First-principles data

Within transition-state theory on optB88-vdW//r2SCAN+rVV10 (no better than guessing on published processes), the initial uptake of MoO2Cl2 after the inhibitor bis(dimethylamino)dimethylsilane (100 Pa; a full layer wherever it stays) on bare Mo(110) vs. a-SiO2 (4.1 OH/nm²) (precursor partial pressure 10 Pa) (remark: r2SCAN+rVV10 missed its lab check on sticking probabilities; first steps on ideal surfaces, not a film's selectivity; one patch of a glass that a learned potential made; the slab has a lower form; this approach missed its lab check on selectivity; uptake on Mo(110) is rough) is found to have a log10 of the ratio of the uptake rate on Mo(110) to that on SiO2 at 250 °C of 4.6.